Cd2Ge2Sb3P in C2 by the RPA on a reaction (on r2SCAN's orbitals) => energy to give off solid Cd by the RPA -0.21 eV per Cd atom